Q: What does r²SCAN give for BaAuIn<sub>2</sub>Al [I4mm]?
A: The Drude plasma energy ħΩ_p is 5.16 eV, the r.m.s. Fermi speed is 7.92 ×10⁵ m/s, the product of resistivity and mean free path is 15.2 ×10⁻¹⁶ Ω m², the ħω_p,min is 4.75 eV, the maximum plasma frequency is 5.35 eV and the resistivity × MFP along the best axis is 13.6 ×10⁻¹⁶ Ω m².

Task: estimate the r²SCAN result for Ag<sub>2</sub>In<sub>4</sub>Ga [C2/m].
Answer: Drude plasma energy ħΩ_p 6.38 eV, r.m.s. Fermi speed 9.91 ×10⁵ m/s, product of resistivity and mean free path 12.7 ×10⁻¹⁶ Ω m², ħω_p,min 5.67 eV, maximum plasma frequency 6.91 eV and resistivity × MFP along the best axis 10.9 ×10⁻¹⁶ Ω m²

Q: What does r²SCAN give for Ca<sub>4</sub>Cu<sub>3</sub>Si [Pmm2]?
A: The Drude plasma energy ħΩ_p is 3.32 eV, the r.m.s. Fermi speed is 4.51 ×10⁵ m/s, the product of resistivity and mean free path is 22.3 ×10⁻¹⁶ Ω m², the ħω_p,min is 2.00 eV, the maximum plasma frequency is 4.08 eV and the resistivity × MFP along the best axis is 15.5 ×10⁻¹⁶ Ω m².

Q: What does r²SCAN give for rhodium monotelluride [P2<sub>1</sub>/c]?
A: The Drude plasma energy ħΩ_p is 2.72 eV, the r.m.s. Fermi speed is 3.54 ×10⁵ m/s, the product of resistivity and mean free path is 25.0 ×10⁻¹⁶ Ω m², the ħω_p,min is 2.37 eV, the maximum plasma frequency is 3.18 eV and the resistivity × MFP along the best axis is 20.0 ×10⁻¹⁶ Ω m².

Q: What does r²SCAN give for Mn<sub>2</sub>Ge [I4/mmm]?
A: The Drude plasma energy ħΩ_p is 2.94 eV, the r.m.s. Fermi speed is 3.11 ×10⁵ m/s, the product of resistivity and mean free path is 18.8 ×10⁻¹⁶ Ω m², the ħω_p,min is 2.01 eV, the maximum plasma frequency is 3.31 eV and the resistivity × MFP along the best axis is 15.3 ×10⁻¹⁶ Ω m².

Task: estimate the r²SCAN result for Pd4CuGaP [P4/mmm].
Answer: Drude plasma energy ħΩ_p 5.35 eV, r.m.s. Fermi speed 6.90 ×10⁵ m/s, product of resistivity and mean free path 13.5 ×10⁻¹⁶ Ω m², ħω_p,min 5.03 eV, maximum plasma frequency 5.94 eV and resistivity × MFP along the best axis 12.0 ×10⁻¹⁶ Ω m²

Task: estimate the r²SCAN result for Ca<sub>2</sub>CuSn<sub>2</sub> [C2/m].
Answer: Drude plasma energy ħΩ_p 3.28 eV, r.m.s. Fermi speed 5.79 ×10⁵ m/s, product of resistivity and mean free path 27.4 ×10⁻¹⁶ Ω m², ħω_p,min 2.72 eV, maximum plasma frequency 3.94 eV and resistivity × MFP along the best axis 18.9 ×10⁻¹⁶ Ω m²

Q: What does r²SCAN give for LaNiPtAl<sub>5</sub> [Imm2]?
A: The Drude plasma energy ħΩ_p is 4.82 eV, the r.m.s. Fermi speed is 7.46 ×10⁵ m/s, the product of resistivity and mean free path is 16.5 ×10⁻¹⁶ Ω m², the ħω_p,min is 4.34 eV, the maximum plasma frequency is 5.15 eV and the resistivity × MFP along the best axis is 14.0 ×10⁻¹⁶ Ω m².

Q: What does r²SCAN give for Ba<sub>14</sub>Rh<sub>3</sub>Au<sub>6</sub> [Cm]?
A: The Drude plasma energy ħΩ_p is 1.22 eV, the r.m.s. Fermi speed is 1.84 ×10⁵ m/s, the product of resistivity and mean free path is 64.7 ×10⁻¹⁶ Ω m², the ħω_p,min is 1.04 eV, the maximum plasma frequency is 1.39 eV and the resistivity × MFP along the best axis is 53.6 ×10⁻¹⁶ Ω m².

Task: estimate the r²SCAN result for Mg<sub>2</sub>AgAu<sub>3</sub> [C2/m].
Answer: Drude plasma energy ħΩ_p 6.09 eV, r.m.s. Fermi speed 10.2 ×10⁵ m/s, product of resistivity and mean free path 14.1 ×10⁻¹⁶ Ω m², ħω_p,min 5.76 eV, maximum plasma frequency 6.37 eV and resistivity × MFP along the best axis 12.7 ×10⁻¹⁶ Ω m²

Q: What does r²SCAN give for In<sub>5</sub>Sn<sub>4</sub>Bi [P4/mmm]?
A: The Drude plasma energy ħΩ_p is 8.55 eV, the r.m.s. Fermi speed is 12.4 ×10⁵ m/s, the product of resistivity and mean free path is 8.78 ×10⁻¹⁶ Ω m², the ħω_p,min is 7.40 eV, the maximum plasma frequency is 9.06 eV and the resistivity × MFP along the best axis is 7.90 ×10⁻¹⁶ Ω m².

Task: estimate the r²SCAN result for Ti2IrPt [Cmmm].
Answer: Drude plasma energy ħΩ_p 5.14 eV, r.m.s. Fermi speed 4.71 ×10⁵ m/s, product of resistivity and mean free path 9.40 ×10⁻¹⁶ Ω m², ħω_p,min 5.01 eV, maximum plasma frequency 5.29 eV and resistivity × MFP along the best axis 8.63 ×10⁻¹⁶ Ω m²